According to r2SCAN, the (101̄1) face of yttrium germanide Y₅Ge₃ (space group P6₃/mcm) (a half layer of Y termination above Ge, Y, YGe, Y, Ge and 2 Y) has an isotropic surface stress f (tensile positive) of 1.0 N/m. At the r2SCAN level, the (10-10) surface of Ca3Ga3Ge3O14 (space group P321) (ending in O over Ca) shows an isotropic surface stress f (tensile positive) of -1.0 N/m. According to r2SCAN+rVV10, the (012̄) face of C₇H₇NO₅U (space group P1̄) (H (out of O₂H₃) termination above O₂H₂ (out of O₂H₃) and C) has an isotropic surface stress f (tensile positive) of 0.1 N/m. At the r2SCAN level, the (110) surface of CdO (space group F-43m) (ending in CdO over CdO) shows an isotropic surface stress f (tensile positive) of -0.7 N/m. According to r2SCAN+rVV10, the (001) surface of BiAsSe (space group Pnma) (ending in Se over Bi and As) has an isotropic surface stress f (tensile positive) of 0.9 N/m. According to r2SCAN+rVV10, the (11-20) surface of MgCd4Te5 (space group R3m) (ending in MgCd4Te5 over MgCd4Te5) has an isotropic surface stress f (tensile positive) of 0.3 N/m. According to r2SCAN, the (100) face of potassium copper uranium sulfide KCuUS₃ (space group Cmcm) (KCuUS₃ termination above KCuUS₃) has an isotropic surface stress f (tensile positive) of -0.2 N/m. According to r2SCAN, the (0001) face of thallium silver oxide TlAgO₂ (space group R3̄m) (a half layer of Ag termination above O) has an isotropic surface stress f (tensile positive) of 0.2 N/m. According to r2SCAN, the (120) face of Wadsley–Roth Nb₉O₂₁(PO₄) (space group I4̄) (O termination above O, O, O and O) has an isotropic surface stress f (tensile positive) of 0.8 N/m. According to r2SCAN, the (103) surface of Ba3Bi2O7 (space group I4/mmm) (ending in half a plane of O over Ba) has an isotropic surface stress f (tensile positive) of 0.7 N/m. According to r2SCAN, the (101̄) face of Hf₆C₅O (space group C2/m) (Hf₆C₅O termination above Hf₆C₅O) has an isotropic surface stress f (tensile positive) of 2.8 N/m. At the r2SCAN level, the (100) face of Mn-Ni-Al compound MnNi₂Al₃ (space group P4/mmm) (a half layer of Al termination above MnNi₂) shows an isotropic surface stress f (tensile positive) of 3.3 N/m. According to r2SCAN, the (101) face of scandium titanium nitride Sc₄TiN₄ (space group I4/m) (Sc termination above N, Sc and N) has an isotropic surface stress f (tensile positive) of 0.5 N/m. At the r2SCAN level, the (114) face of Mn-Co compound Mn₃Co (space group I4/mmm) (Mn₃Co termination above Mn₃Co) shows an isotropic surface stress f (tensile positive) of 0.6 N/m. According to r2SCAN, the (110) surface of TiSb2 (space group I4/mcm) (ending in half a plane of Sb over Sb) has an isotropic surface stress f (tensile positive) of 2.0 N/m. According to r2SCAN+rVV10, the (201) face of strontium tin selenide SrSn₃Se₄ (space group Cmmm) (SrSn₃Se₄ termination above SrSn₃Se₄) has an isotropic surface stress f (tensile positive) of 0.1 N/m.